DFT results

Compound	Space group	Functional	Enthalpy of formation [eV per atom]
Ga4Ba9	I4/m	r2SCAN	-0.29
SnPd4Ca2Sb3	P-4m2	r2SCAN	-0.75
In2ZnTe2Se2	C2	r2SCAN+rVV10	-0.59
MnO5S	C2/c	r2SCAN+U	-1.51